Simulation summary

r2SCAN meta-GGA gives orthorhombic Ir$_3$Rh$_2$Ba$_2$B$_4$ in Fmmm an average Bader volume of Ba of 21.2 Å^3, an average Bader volume of Rh of 16.1 Å^3, an average Bader volume of Ir of 19.1 Å^3 and an average Bader volume of B of 8.5 Å^3.

r2SCAN+rVV10 predicts that trigonal ordered Cs$_{1.5}$Na$_{0.5}$CuCl$_3$ in P$\bar{3}$m1 has an average Bader volume of Cs of 39.1 Å^3, an average Bader volume of Na of 8.9 Å^3, an average Bader volume of Cu of 17.5 Å^3 and an average Bader volume of Cl of 34.2 Å^3.

r2SCAN meta-GGA gives orthorhombic Ag$_3$S$_2$ in Fdd2 an average Bader volume of Ag of 19.5 Å^3 and an average Bader volume of S of 21.3 Å^3.

r2SCAN meta-GGA gives monoclinic RuCaF$_5$ in P2$_1$/c an average Bader volume of Ca of 11.8 Å^3, an average Bader volume of Ru of 12.7 Å^3 and an average Bader volume of F of 15.3 Å^3.

r2SCAN meta-GGA predicts that RbCo2Se3 in Cmcm has an average Bader volume of Rb of 28.8 Å^3, an average Bader volume of Co of 12.8 Å^3 and an average Bader volume of Se of 34.1 Å^3.

r2SCAN meta-GGA gives CaLa2Rh4Sb3 in P-4m2 an average Bader volume of Ca of 12.7 Å^3, an average Bader volume of La of 22.9 Å^3, an average Bader volume of Rh of 22.6 Å^3 and an average Bader volume of Sb of 24.1 Å^3.

r2SCAN meta-GGA gives Y2FeSi in Amm2 an average Bader volume of Y of 17.6 Å^3, an average Bader volume of Fe of 25.6 Å^3 and an average Bader volume of Si of 28.4 Å^3.

r2SCAN meta-GGA predicts that LaYPd2 in Amm2 has an average Bader volume of La of 22.5 Å^3, an average Bader volume of Y of 17.0 Å^3 and an average Bader volume of Pd of 28.1 Å^3.